Simulation summary

compound  symmetry  case  theory  cell spin magnetic moment [μ_B]  maximum local spin moment [μ_B]
Ga2S3  I4_1md  Ga-site Co (CoGa), 1 in every 16 substituted  r²SCAN  2  1.849
K2NiPbN6O12  Fm-3  N-site Se (SeN), 1 in every 12 substituted  r²SCAN  3  1.519